Calculated properties

## Cs$_{2}$Pt$_{3}$Se$_{4}$ in Fmmm
r²SCAN+rVV10 results
Cs 5p PDOS per atom integrated over occupied states: 6.0
centroid of the occupied Cs 5p PDOS (E$_{VBM}$ = 0): -8.93 eV
Pt 5d PDOS per atom integrated over occupied states: 8.8
centroid of the occupied Pt 5d PDOS (E$_{VBM}$ = 0): -2.60 eV
Se 4p PDOS per atom integrated over occupied states: 4.5
centroid of the occupied Se 4p PDOS (E$_{VBM}$ = 0): -3.44 eV

## Rb$_{2}$AuInI$_{6}$ in P1
r²SCAN+rVV10 results
Rb 4p PDOS per atom integrated over occupied states: 6.0
centroid of the occupied Rb 4p PDOS (E$_{VBM}$ = 0): -10.41 eV
Au 5d PDOS per atom integrated over occupied states: 9.7
centroid of the occupied Au 5d PDOS (E$_{VBM}$ = 0): -2.24 eV
In 5s PDOS per atom integrated over occupied states: 1.1
centroid of the occupied In 5s PDOS (E$_{VBM}$ = 0): -6.17 eV

## Sc$_{4}$Cu$_{3}$Zn in Pmmm
r2SCAN results
Sc 3d PDOS per atom integrated over occupied states: 2.0
DOS-weighted average of E − E$_{F}$ over occupied Sc 3d states: -1.83 eV
Cu 3d PDOS per atom integrated over occupied states: 9.7
DOS-weighted average of E − E$_{F}$ over occupied Cu 3d states: -3.34 eV
Zn 3d PDOS per atom integrated over occupied states: 9.9
DOS-weighted average of E − E$_{F}$ over occupied Zn 3d states: -7.30 eV

## Ba$_{2}$Ag$_{4}$Sn$_{3}$Ge in P$\bar{4}$m2
r2SCAN results
Ba 5p PDOS per atom integrated over occupied states: 6.0
DOS-weighted average of E − E$_{F}$ over occupied Ba 5p states: -13.58 eV
Ag 4d PDOS per atom integrated over occupied states: 9.8
DOS-weighted average of E − E$_{F}$ over occupied Ag 4d states: -4.98 eV
Sn 5s PDOS per atom integrated over occupied states: 1.7
DOS-weighted average of E − E$_{F}$ over occupied Sn 5s states: -7.19 eV

## Fe$_{2}$PuCl$_{8}$ in C2/m
r²SCAN+U+rVV10 results
Fe 3d PDOS per atom integrated over occupied states: 6.1
centroid of the occupied Fe 3d PDOS (E$_{VBM}$ = 0): -4.23 eV
Pu 6d PDOS per atom integrated over occupied states: 2.1
Pu 5f PDOS per atom integrated over occupied states: 5.0
centroid of the occupied Pu 5f PDOS (E$_{VBM}$ = 0): -1.35 eV
Cl 3p PDOS per atom integrated over occupied states: 5.4

## La$_{2}$CoNiSn$_{4}$ in Amm2
r2SCAN results
Ni 3d PDOS per atom integrated over occupied states: 8.9
DOS-weighted average of E − E$_{F}$ over occupied Ni 3d states: -1.96 eV
Sn 5s PDOS per atom integrated over occupied states: 1.4
DOS-weighted average of E − E$_{F}$ over occupied Sn 5s states: -7.79 eV
Sn 5p PDOS per atom integrated over occupied states: 2.8
DOS-weighted average of E − E$_{F}$ over occupied Sn 5p states: -2.91 eV

## La3Ga3Al in C2/m
r2SCAN results
La 5d PDOS per atom integrated over occupied states: 2.1
DOS-weighted average of E − E$_{F}$ over occupied La 5d states: -1.56 eV
La 4f PDOS per atom integrated over occupied states: 0.1
DOS-weighted average of E − E$_{F}$ over occupied La 4f states: -1.10 eV
Ga 4s PDOS per atom integrated over occupied states: 1.1
DOS-weighted average of E − E$_{F}$ over occupied Ga 4s states: -6.00 eV

## C$_{16}$H$_{16}$N$_{2}$O in P2$_{1}$
r²SCAN+rVV10 results
C 2p PDOS per atom integrated over occupied states: 2.8
centroid of the occupied C 2p PDOS (E$_{VBM}$ = 0): -4.32 eV
H 1s PDOS per atom integrated over occupied states: 0.7
centroid of the occupied H 1s PDOS (E$_{VBM}$ = 0): -5.37 eV
O 2p PDOS per atom integrated over occupied states: 4.7
centroid of the occupied O 2p PDOS (E$_{VBM}$ = 0): -2.57 eV

## LaNi$_{3}$Ga$_{2}$ in P6/mmm
r2SCAN results
Ga 4s PDOS per atom integrated over occupied states: 1.2
DOS-weighted average of E − E$_{F}$ over occupied Ga 4s states: -7.14 eV
Ga 4p PDOS per atom integrated over occupied states: 2.3
DOS-weighted average of E − E$_{F}$ over occupied Ga 4p states: -3.41 eV

## TiW$_{2}$Se$_{2}$S$_{4}$ in P3m1
r²SCAN+rVV10 results
S 3p PDOS per atom integrated over occupied states: 4.3
DOS-weighted average of E − E$_{F}$ over occupied S 3p states: -4.20 eV

## YIn$_{3}$S$_{6}$ in P2$_{1}$/m
r2SCAN results
Y 4d PDOS per atom integrated over occupied states: 1.7
In 5s PDOS per atom integrated over occupied states: 0.9
centroid of the occupied In 5s PDOS (E$_{VBM}$ = 0): -6.07 eV
In 5p PDOS per atom integrated over occupied states: 1.5
S 3p PDOS per atom integrated over occupied states: 4.7
centroid of the occupied S 3p PDOS (E$_{VBM}$ = 0): -2.33 eV

## Li2EuSiSe4 in I-42m
r2SCAN results
Eu 5d PDOS per atom integrated over occupied states: 1.3
Eu 4f PDOS per atom integrated over occupied states: 7.0
centroid of the occupied Eu 4f PDOS (E$_{VBM}$ = 0): -0.04 eV
Si 3p PDOS per atom integrated over occupied states: 2.3
Se 4p PDOS per atom integrated over occupied states: 4.8
centroid of the occupied Se 4p PDOS (E$_{VBM}$ = 0): -3.73 eV

## TiSi$_{2}$O$_{6}$ in C2/c
r2SCAN results
Ti 3d PDOS per atom integrated over occupied states: 1.9
centroid of the occupied Ti 3d PDOS (E$_{VBM}$ = 0): -3.15 eV
Si 3p PDOS per atom integrated over occupied states: 0.9
centroid of the occupied Si 3p PDOS (E$_{VBM}$ = 0): -4.31 eV
O 2p PDOS per atom integrated over occupied states: 5.1
centroid of the occupied O 2p PDOS (E$_{VBM}$ = 0): -2.50 eV

## CsPuIrO$_{6}$ in C2/m
r²SCAN+U results
Ir 5d PDOS per atom integrated over occupied states: 6.1
DOS-weighted average of E − E$_{F}$ over occupied Ir 5d states: -4.89 eV
O 2p PDOS per atom integrated over occupied states: 4.7
DOS-weighted average of E − E$_{F}$ over occupied O 2p states: -3.42 eV

## MnScInS$_{3}$ in Pnma
r2SCAN results
Mn 3d PDOS per atom integrated over occupied states: 5.3
centroid of the occupied Mn 3d PDOS (E$_{VBM}$ = 0): -3.17 eV
Sc 3d PDOS per atom integrated over occupied states: 1.6
In 5s PDOS per atom integrated over occupied states: 1.6
centroid of the occupied In 5s PDOS (E$_{VBM}$ = 0): -3.71 eV
In 5p PDOS per atom integrated over occupied states: 1.4

## squaric acid (C$_{4}$H$_{2}$O$_{4}$)
r²SCAN+rVV10 results
C 2p PDOS per atom integrated over occupied states: 2.2
centroid of the occupied C 2p PDOS (E$_{VBM}$ = 0): -6.19 eV
H 1s PDOS per atom integrated over occupied states: 0.4
centroid of the occupied H 1s PDOS (E$_{VBM}$ = 0): -9.52 eV
O 2p PDOS per atom integrated over occupied states: 4.7
centroid of the occupied O 2p PDOS (E$_{VBM}$ = 0): -4.86 eV